Computed values

O-deficient site (V_O) with added F close to the a-HfO2/a-SiO2 interface, 5.5 Å into the a-HfO2 from interface 1 / r2SCAN (remark: one site in one model; a lower structure may be missing; not checked against measurements) / binding energy (positive if bound) relative to a free F atom (Fermi level at the VBM of amorphous HfO2): 4.15 eV / binding energy (positive if bound) relative to a free F atom (Fermi level at mid-gap of amorphous HfO2): 6.37 eV